AgAu4Sn (space group C2/m) was studied in WC (remark: doubtful: it includes the strain energy of another functional's geometry), where its E_mix (ref. Ag5Sn and Au5Sn, both C2/m) equals -28.63 meV per atom.